When O interstitial in 1:1:2 (In:Ga:Zn) amorphous In-Ga-Zn oxide (at a site where it rests at charge 0 as a peroxide ion, with O bonded to Ga at 1.96 Å, Zn at 2.06 Å, and O bonded to Ga at 1.88 Å, Zn at 1.93 Å) is calculated with HSE06 (remark: a learned potential made the glass; not checked against measurements, and a related check on crystals missed; one site in one model), the transition level above valence band (0/-2) is 1.03 eV.